DFT results

We ran r²SCAN+rVV10 on the band of the O-H stretch of weakly hydrogen-bonded OH2 bonded to Y (one mode per cell) at the reacting site after the step Y-O-H* + HfCl4 → Y-O-HfCl3* + HCl (earlier: YCp3 binds at O-H and loses Cp as CpH, then H2O replaces the grafted group's Cp with OH, releasing CpH (twice)) on low-cristobalite SiO₂(101) (single-silanol coverage: 4.9 nm⁻²) (cell area 1.6 nm²) (remark: such values missed their lab check in r2SCAN+rVV10; one OH had gained or lost an atom beforehand, which the equation doesn't show; the product may have lower forms; rough for a hydrogen-bonded group) and found that its anharmonicity-corrected wavenumber (Morse model) is 3443 cm⁻¹.